Simulation summary

NbW2ReS8 in Pmm2 was studied in GW (G0W0@PBE), where its calculated E_g equals 1.10 eV.